DFT results

According to DFT (PBEsol), tetragonal TiPtAuAg (I-4m2, #119) has an elastic constant C13 of 167.8 GPa, an elastic constant C33 of 265.6 GPa, an elastic constant C44 of 87.09 GPa, a Drude plasma energy (mean over directions) of 2.264 eV, a Drude plasma energy (in the basal plane) of 2.603 eV and a Drude plasma energy (along c) of 1.351 eV.
At the hybrid DFT (HSE06) level, tetragonal Pt2AgIn (P4/mmm, #123) shows an elastic constant C13 of 141.6 GPa, an elastic constant C33 of 230.4 GPa, an elastic constant C44 of 74.91 GPa, a Poisson's ratio (Hill average) of 0.343, a longitudinal speed of sound in a polycrystal of 4.035 km/s and a transverse speed of sound in a polycrystal of 1.974 km/s.
At the DFT (LDA) level, tetragonal Sr3AsClBr2 (P4/mmm, #123) shows an elastic constant C13 of 8.88 GPa, an elastic constant C33 of 92.94 GPa, an elastic constant C44 of 14.11 GPa, a Poisson's ratio (Hill average) of 0.250, a longitudinal speed of sound in a polycrystal of 4.138 km/s and a transverse speed of sound in a polycrystal of 2.389 km/s.
At the DFT (PBEsol) level, trigonal Na2KAt3 (P-3m1, #164) shows an elastic constant C13 of 11.20 GPa, an elastic constant C33 of 21.21 GPa, an elastic constant C44 of 10.15 GPa, a Poisson's ratio (Hill average) of 0.290, a longitudinal speed of sound in a polycrystal of 2.143 km/s and a transverse speed of sound in a polycrystal of 1.165 km/s.
According to DFT (LDA), Sc2SbSe (R-3m) has an elastic constant C13 of 65.91 GPa, an elastic constant C33 of 133.3 GPa, an elastic constant C44 of 73.39 GPa, a Poisson's ratio (Hill average) of 0.253, a longitudinal speed of sound in a polycrystal of 5.198 km/s and a transverse speed of sound in a polycrystal of 2.988 km/s.
At the hybrid DFT (HSE06) level, tetragonal MgYPd2 (P4/mmm, #123) shows an elastic constant C13 of 73.05 GPa, an elastic constant C33 of 137.9 GPa, an elastic constant C44 of 34.27 GPa, a Poisson's ratio (Hill average) of 0.331, a longitudinal speed of sound in a polycrystal of 4.366 km/s and a transverse speed of sound in a polycrystal of 2.196 km/s.
At the DFT (r2SCAN) level, tetragonal TiW (P4/nmm, #129) shows an elastic constant C13 of 131.8 GPa, an elastic constant C33 of 236.8 GPa, an elastic constant C44 of 61.39 GPa, a Poisson's ratio (Hill average) of 0.333, a longitudinal speed of sound in a polycrystal of 4.840 km/s and a transverse speed of sound in a polycrystal of 2.421 km/s.
According to DFT (PBEsol), rhombohedral CaMgPH (R-3m, #166) has an elastic constant C13 of 27.38 GPa, an elastic constant C33 of 78.68 GPa, an elastic constant C44 of 43.72 GPa, a Poisson's ratio (Hill average) of 0.205, a longitudinal speed of sound in a polycrystal of 6.884 km/s and a transverse speed of sound in a polycrystal of 4.194 km/s.
At the DFT (PBEsol) level, KLaSe2 (P63/mmc) shows an elastic constant C13 of 19.31 GPa, an elastic constant C33 of 51.62 GPa, an elastic constant C44 of 17.60 GPa, a Poisson's ratio (Hill average) of 0.259, a longitudinal speed of sound in a polycrystal of 3.682 km/s and a transverse speed of sound in a polycrystal of 2.099 km/s.
At the hybrid DFT (HSE06) level, HfGaAl2 (I4/mmm) shows an elastic constant C13 of 45.11 GPa, an elastic constant C33 of 225.4 GPa, an elastic constant C44 of 92.55 GPa, a Poisson's ratio (Hill average) of 0.188, a longitudinal speed of sound in a polycrystal of 5.629 km/s and a transverse speed of sound in a polycrystal of 3.490 km/s.
At the DFT (PBEsol) level, rhombohedral BaAuZn2 (R-3m, #166) shows an elastic constant C13 of 23.60 GPa, an elastic constant C33 of 66.67 GPa, an elastic constant C44 of 9.44 GPa, a Drude plasma energy (mean over directions) of 5.027 eV, a Drude plasma energy (in the basal plane) of 5.714 eV and a Drude plasma energy (along c) of 3.240 eV.
According to DFT (PBEsol), tetragonal Mg2TaIn (P4/mmm, #123) has an elastic constant C13 of 48.78 GPa, an elastic constant C33 of 145.5 GPa, an elastic constant C44 of 63.44 GPa, a Drude plasma energy (mean over directions) of 4.062 eV, a Drude plasma energy (in the basal plane) of 4.104 eV and a Drude plasma energy (along c) of 3.975 eV.